compound	case	theory	remark	result
Al(CH3CH(CH2)CH3)2(hfac) adsorbed on Al/Cu-terminated η2-CuAl(001) (axes b < c < a)	hfac: hexafluoroacetylacetonate	rev-vdW-DF2	-	ΔZPE of adsorption -0.04 eV; adsorbate net charge from Bader charge analysis -1.87 e; ΔWF on adsorption, 1.48 nm² per adsorbate 0.22 eV; highest harmonic vibrational frequency of the adsorbate 3092 cm-1
RhCl(PF₃)₂ adsorbate on Rh(100)	-	rev-vdW-DF2	a bond is so stretched that an adsorbate may be little more than its pieces; some starts fell apart, so it may be short-lived	ΔZPE of adsorption -0.03 eV; adsorbate net charge from Bader charge analysis -0.37 e; ΔWF on adsorption, 1.82 nm² per adsorbate 0.18 eV; highest harmonic vibrational frequency of the adsorbate 823 cm-1
CH2CCHCCH adsorbed on Sc/Si-terminated ScSi(010) (axes c < a < b)	-	rev-vdW-DF2	-	ΔZPE of adsorption 0.02 eV; adsorbate net charge from Bader charge analysis -2.78 e; ΔWF on adsorption, 1.16 nm² per adsorbate 0.35 eV; highest harmonic vibrational frequency of the adsorbate 3021 cm-1
Si/Ti-terminated Ti$_5$Si$_3$(0001) with adsorbed Ti(C$_6$H$_6$)$_2$	-	rev-vdW-DF2	-	ΔZPE of adsorption -0.03 eV; adsorbate net charge from Bader charge analysis -0.60 e; ΔWF on adsorption, 1.44 nm² per adsorbate -1.30 eV; highest harmonic vibrational frequency of the adsorbate 3128 cm-1
Ni(acac)2 adsorbed on Al-terminated Ni2Al3(10-11)	acac: acetylacetonate	rev-vdW-DF2	-	ΔZPE of adsorption -0.1 eV; adsorbate net charge from Bader charge analysis -4.54 e; ΔWF on adsorption, 1.93 nm² per adsorbate -0.70 eV; highest harmonic vibrational frequency of the adsorbate 3106 cm-1
SiHF$_3$ on the (111) surface of platinum	-	rev-vdW-DF2	some starts fell apart, so it may be short-lived	ΔZPE of adsorption 0.02 eV; adsorbate net charge from Bader charge analysis -0.03 e; ΔWF on adsorption, 1.29 nm² per adsorbate -0.46 eV; highest harmonic vibrational frequency of the adsorbate 2294 cm-1
ZrF$_4$ adsorbed on Al-terminated D023-ZrAl$_3$(110)	-	rev-vdW-DF2	-	ΔZPE of adsorption 0.02 eV; adsorbate net charge from Bader charge analysis -1.85 e; ΔWF on adsorption, 1.47 nm² per adsorbate -0.03 eV; highest harmonic vibrational frequency of the adsorbate 433 cm-1